Simulation summary

La2RuIrGe4 in Amm2; DFT (r2SCAN); E_form: -0.8 eV per atom
yttrium iridium silicide YIr₂Si₄ in No. 62, 193Ir Mössbauer spectrum; DFT (r2SCAN); mean isomer shift δ with respect to metallic iridium: 0.72 mm/s